Calculated properties

| formula | space group | system | theory | remark | spin-up minus spin-down electron count in the atom's Voronoi cell [electrons] |
|---|---|---|---|---|---|
| 4H-SiC | - | Mg at the Si position adjacent to Cl at the C position, 4H polytype, charge 0, spin 1/2, on the hexagonal site of C and the quasi-cubic site of Si, about C1 symmetry, nucleus: Cl with 3 Si at 2.21 to 2.47 Å and 1 Mg at 2.32 Å, part of the defect, 2.47 Å from the atom with the most spin | DD-PBE0 on HSE06 geometries | - | 0.021 |
| monoclinic HfO2 | - | native O interstitial adjacent to W at the Hf position, charge +1, spin 1/2, about C1 symmetry, nucleus: Hf with 8 O at 2.02 to 2.48 Å, 2.17 Å from the atom with the most spin | DD-PBE0 on HSE06 geometries | this charge is never the stable one | -0.013 |
| ordered Hf0.5Zr0.5O2 | Pc | Sr at the Hf position adjacent to Si at the Hf position, polar orthorhombic phase, Hf and Zr in alternate (001) planes, charge -1, spin 1/2, about C1 symmetry, nucleus: Hf with 7 O at 2.07 to 2.21 Å, 2.14 Å from the atom with the most spin | r2SCAN on HSE06 geometries | this charge is never the stable one | -0.008 |
| monoclinic ZrO2 | P21/c | Si on Zr's site next to Y on Zr's site, charge 0, spin 1/2, about C1 symmetry, nucleus: Y with 7 O at 2.14 to 2.39 Å, part of the defect, 4.01 Å from the atom with the most spin | HSE | a lower, rearranged state exists | 0.000 |